Simulation summary

Compound & Symmetry & Case & Method & Remark & Result \\
\hline
Al2SnWO8 & Cm & Sb substituting for Sn, 1 in 4 & PBEsol & doubtful: the moment doesn't fit the electron count, so bands are partly filled on this k-mesh & net magnetic moment of the simulation cell (spin only) 0.579 Bohr magnetons; largest single-site spin moment (m$_{max}$) 0.184 Bohr magnetons \\
BaZn3Ga4 & P4/mmm & neutral Ga vacancy, 32-atom cell & PBEsol & - & density of states within about 0.4 eV of the Fermi energy 0.433 states/eV per atom \\
W$_{2}$MoGe$_{3}$Si$_{3}$ & I4mm, tetragonal & (110) surface plane, 6.9 Å film & r2SCAN & - & surface formation energy 2.0 J m⁻² \\
Mg2HfSnO6 & R3 & neutral Hf-on-Sn antisite, 40-atom cell & HSE06 & - & calculated width of the largest electronic gap close to E$_{F}$ 5.852 eV; calculated electronic gap between occupied and empty levels 5.852 eV \\
Mg$_{7}$InCu$_{2}$Ga$_{2}$ & I222, orthorhombic & close pair & HSE06 & - & density of states within about 0.4 eV of the Fermi energy 0.318 states/eV per atom \\
In$_{2}$Se & P$\bar{3}$m1, trigonal & (10$\bar{1}$1) surface plane, 8.9 Å film & LDA (VWN) & doubtful: it includes the strain energy of another functional's geometry & surface formation energy 0.5 J m⁻² \\
InSnSb & P6$_{3}$mc, hexagonal & (11$\bar{2}$0) surface plane, 6.4 Å film & LDA & - & calculated band-gap energy 0.0 eV \\
Ti$_{2}$TaCu$_{6}$ & P6/mmm, hexagonal & - & HSE06 & doubtful: it includes the strain energy of another functional's geometry & E$_{f}$ 0.0 eV atom⁻¹ \\
In$_{2}$Ga$_{4}$Te$_{3}$S$_{3}$ & Cm, monoclinic & - & HSE06+D3 & - & average distance d$_{avg}$ from In to the 4 nearest atoms 2.654 Å \\
Pd$_{3}$AgCu$_{2}$ & P4/mmm, tetragonal & neutral Cu-on-Pd antisite (Cu$_{\mathrm{Pd}}$) (8-fold site), 24-atom cell, from the pure elements & AM05 & doubtful: it includes the strain energy of another functional's geometry & formation energy 0.0 eV \\
BaSr$_{3}$Pd & I4mm, tetragonal & neutral Ba self-interstitial (Ba$_{\mathrm{i}}$), 25-atom cell, from the pure elements & PET-OMat-S (machine-learned potential) & - & formation energy 1.3 eV \\
Ag4Al3GaSe8 & P1 & - & r2SCAN+SOC & - & hole effective mass (harmonic mean over directions) 0.428 m_e \\